Compound, Space group, System, Theory, Remark, Result
GdBiSn2O7, Fd-3m, statistically disordered mixed crystal, DFT (r2SCAN), "The cell didn't keep the structure that is given, since the atoms of one kind of site moved 0.21 Å together, so its values are those of a distorted form", V/N 13.5 A^3/atom
monoclinic Cu2Ga2TeS3, "C2, no. 5", "substitutional Tm impurity at the Cu site, under the most favorable growth conditions for the defect", r2SCAN with HSE06 band edges, further charges may be stable, "defect formation energy ΔH_D,q (q = +2, E_F = E_V) 0.64 eV; defect formation energy ΔH_D,q (q = +1, E_F = E_V) 1.69 eV; defect formation energy ΔH_D,q (q = 0, E_F = E_V) 2.74 eV"
ZnSc2O4, Fd-3m, "(100) surface, ending in half a plane of Zn over Sc2O4", DFT (r2SCAN), -, surface energy σ 1.26 J m-2
orthorhombic S4 Sr1 Y2, Pnma, La_Sr defect, hybrid DFT (HSE06), -, donor level (1+/0) above E_v 2.73 eV; donor level (1+/0) below E_c 0.03 eV
clinopyroxene calcium magnesium metasilicate, -, "Va_Si defect, growth conditions most conducive to defect formation", r2SCAN with HSE06 band edges, -, "defect formation energy ΔH_D,q (q = -4, E_F = E_V) 20.15 eV"
HfO2, Pca21, Ca on Hf's site, r2SCAN with HSE06 band edges, further charges may be stable, zero-phonon line for electron capture in charge state -1 4.98 eV; reorganisation energy λ for electron capture by a centre of charge -1 1.15 eV; mean phonon energy ħω for electron capture at q = -1 52 meV; lower bound on the Huang–Rhys factor S for electron capture in charge state -1 22.0; classical barrier for electron capture by multiphonon emission at a center of charge -1 3.17 eV; PL peak position for radiative electron capture by the -1 charge state 3.83 eV
LiBaSb, P63/mmc, "(10-12) surface, ending in LiSb over 2 Ba, from the bulk band edges", hybrid DFT (HSE06), -, ionization energy 3.53 eV
TaPNCl7, P21/c, "neutral P vacancy, P-rich", r2SCAN+rVV10, -, defect formation energy without geometry optimisation 10.69 eV; net moment change 1 μ_B
orthorhombic Bi1 In1 S5 Sn2, Cmc21, -, r2SCAN+rVV10, -, calculated bandgap energy 1.41 eV
PtNb8S20, C2/m, -, r2SCAN+rVV10, -, layer exfoliation energy 21.4 meV Å⁻²; exfoliation energy per atom 58 meV/atom; density of states D(E_F) of the free-standing layer 0.21 per eV per atom; monolayer WF 5.58 eV; monolayer thickness t (top to bottom atomic plane) 7.25 Å
fluorite calcium fluoride, -, (Na_Ca–Va_Ca) defect complex, hybrid DFT (HSE06), the host may rearrange around Na_Ca–v_Ca(0); the host may rearrange around v_Ca(0), binding energy E_b (positive means attraction) for Na_Ca[0] + Va_Ca[0] ⇌ (Na_Ca–Va_Ca)[0] 0.99 eV
monoclinic Nb1 Se4 Ta1, C2/m, -, r2SCAN+rVV10, -, layer-to-layer distance in the crystal 6.29 Å; shortest interlayer contact 3.61 Å
beta-tellurium trioxide, -, N_O defect, hybrid DFT (HSE06), -, triple donor level (3+/2+) above E_v 1.04 eV; triple donor level (3+/2+) below E_c 1.89 eV; acceptor level (0/1−) above E_v 2.77 eV; acceptor level (0/1−) below E_c 0.16 eV
LaTi0.25Ga0.75O3, Pnma, random alloy, r2SCAN+U, -, alloy formation energy relative to the end members 5.1 meV/atom; regular-solution coefficient of the mixing energy 0.137 eV per shared site; total spin moment per atom 0.00 μB/atom; D_calc 6.93 g/cm³; relative excess volume V^E/V_Vegard 0.2 %
hexagonal K1 Nb1 S2, P63/mmc, self-trapped hole (STH), DFT (r2SCAN), no self-trapped carrier was found, polaron self-trapping energy 0.00 eV
Bi8Se3, R-3m, -, r2SCAN+rVV10, -, V/N 32.3 A^3/atom
clinopyroxene MgGeO3, C2/c, "N on O's site, site 8f at 0.14 0.43 0.6", r2SCAN with HSE06 band edges, -, donor level (1+/0) above E_v 0.92 eV; donor level (1+/0) below E_c 3.67 eV; acceptor level (0/1−) above E_v 2.23 eV; acceptor level (0/1−) below E_c 2.37 eV
orthorhombic Au4 La3 Zn4 (100) surface, Immm, "outermost layer Au4 La3 Zn4, subsurface Au4 La3 Zn4", DFT (r2SCAN), -, surface energy σ 1.12 J m-2
trigonal cesium hexafluorohafnate (10-10) surface, P-3m1, "outermost layer Cs, subsurface F, from the bulk band edges", hybrid DFT (HSE06), -, ionization energy 8.82 eV
rhombohedral Ga1 In1 O6 Zn3, R3m, -, DFT (r2SCAN), -, distance to the convex hull 14 meV/atom; cohesion energy 4.22 eV per atom; D_calc 6.13 g/cm³
tetragonal Ag1 Al3 As2 Te2, P-4m2, Sr_Ag defect, hybrid DFT (HSE06), -, donor level (1+/0) above E_v 1.48 eV; donor level (1+/0) below E_c 0.06 eV
monoclinic O6 Sr1 Ti2 Zn1 (010) surface, C2/c, "outermost layer Zn, subsurface 2 O and Sr", DFT (r2SCAN), -, out-of-plane displacement of outer zinc atoms (positive away from the slab centre) -0.75 Å
rhombohedral thallium bismuth sulfide, R-3m, Cr_Bi defect, r2SCAN+rVV10 with HSE06 band edges, -, number of unpaired electrons (q = 0) 3
Mg2Mo3O8, P63mc, -, DFT (r2SCAN), -, distance to the convex hull 59 meV/atom; cohesion energy 5.68 eV per atom; D_calc 5.21 g/cm³